Q: What does transition-state theory on optB88-vdW//r2SCAN+rVV10 give for the reaction [C6H6N]* + Ru(tmm)(CO)3 → [C6H6N]Ru(tmm)(CO)2* + CO (Ru(tmm)(CO)3 = tricarbonyl(trimethylenemethane)ruthenium) at a full inhibitor layer of aniline (bound by aniline → C6H6N* + H*; 1.4 per nm²) on dried amorphous SiO2, with strained, exposed Si and 1.4 free OH per nm² (1.45 nm² cell, gas at 10 Pa) (remark: not checked against measurements; an unconfirmed saddle; one patch of a glass that a learned potential made; the slab has a lower form; with estimated vibrations)?
A: The decadic logarithm of the rate coefficient in s⁻¹ for reaction out of the adsorbed state at 250 °C is -4.4.

Task: estimate the transition-state theory on HSE06-D3(BJ)//r2SCAN+rVV10 result for the reaction W(CO)6 → WC6O6* (in which the surface's Si-N bond parts) on amorphous Si3N4 surface with 4.3 NH2 nm⁻² and 4.3 NH nm⁻² (1.16 nm² cell, gas at 10 Pa) (remark: r2SCAN+rVV10 missed its lab check on sticking probabilities; its edge-sharing tetrahedra may be unusually reactive; one patch of a glass that a learned potential made; the slab has a lower form).
Answer: decadic logarithm of the rate coefficient in s⁻¹ for reaction out of the adsorbed state at 250 °C -0.1

Q: What does transition-state theory on optB88-vdW//r2SCAN+rVV10 give for the reaction Hf(MeCp)2Me(OMe) → Hf(MeCp)2(OMe)* + Me* (Hf(MeCp)2Me(OMe) = methoxo(methyl)bis(methylcyclopentadienyl)hafnium) at a full inhibitor layer of trimethoxy(propyl)silane (bound by Si(nPr)(OMe)3 → SiC6H15O3* + ½ H2; 1.9 per nm²) on Ru(0001) (clean surface) (1.57 nm² cell, gas at 10 Pa) (remark: not checked against measurements; an unconfirmed saddle; with estimated vibrations)?
A: The decadic logarithm of the rate coefficient in s⁻¹ for reaction out of the adsorbed state at 250 °C is -10.3.

Q: What does transition-state theory on rev-vdW-DF2//r2SCAN+rVV10 give for the reaction Mo(CO)6 → Mo(CO)5* + CO at a full inhibitor layer of benzotriazole (bound by benzotriazole + OH* → C6H4N3* + H2O; 3.6 per nm²) on amorphous Al2O3 with 7.2 OH/nm² (1.11 nm² cell, gas at 10 Pa) (remark: not checked against measurements; from a constrained structure, not a true saddle; one patch of a glass that a learned potential made; the slab has a lower form; with estimated vibrations)?
A: The decadic logarithm of the rate coefficient in s⁻¹ for reaction out of the adsorbed state at 250 °C is -46.8.

Q: What does transition-state theory on optB88-vdW//r2SCAN+rVV10 give for the reaction [C6H6N]* + MoO2Cl2 → Cl* + [C6H6N]MoO2Cl at a full inhibitor layer of aniline (bound by aniline + OH* → C6H6N* + H2O; 4.2 per nm²), less one molecule per cell, on amorphous HfO2 with 6.7 OH/nm² (1.19 nm² cell, gas at 10 Pa) (remark: not checked against measurements; from a constrained structure, not a true saddle; one patch of a glass that a learned potential made; the constraint may raise the top; with estimated vibrations)?
A: The decadic logarithm of the rate coefficient in s⁻¹ for reaction out of the adsorbed state at 400 °C is 5.3.

Task: estimate the transition-state theory on rev-vdW-DF2//r2SCAN+rVV10 result for the reaction MoO2Cl2 → MoO2Cl* + Cl* at a full inhibitor layer of butyltrihydroxysilane (bound by Si(nBu)(OH)3 → SiC4H11O3* + ½ H2; 5.6 per nm²) on bare TiN(100) surface (1.78 nm² cell, gas at 10 Pa) (remark: not checked against measurements; from a constrained structure, not a true saddle; its electronic state is in doubt; with estimated vibrations).
Answer: decadic logarithm of the rate coefficient in s⁻¹ for reaction out of the adsorbed state at 400 °C -32.6

Task: estimate the transition-state theory on optB88-vdW//r2SCAN+rVV10 result for the reaction Ru(EtCp)2 → Ru(EtCp)* + EtCp* (Ru(EtCp)2 = bis(ethylcyclopentadienyl)ruthenium) on hydroxylated m-ZrO2(-111), bridging OH coverage 4.5 nm⁻² (1.33 nm² cell, gas at 10 Pa) (remark: r2SCAN+rVV10 missed its lab check on sticking probabilities; the saddle may be that of another motion; with estimated vibrations).
Answer: decadic logarithm of the rate coefficient in s⁻¹ for reaction out of the adsorbed state at 250 °C -9.7